Computed values

(010) InGa$_2$P$_2$Sb surface in Imm2, 4.1 Å film by DFT (LDA) => electron affinity 4.1 eV
ordered Sb$_2$Se$_{2.5}$S$_{0.5}$, two-dimensional (2D) nanosheet by DFT (LDA) (remark: doubtful) => electron affinity 4.7 eV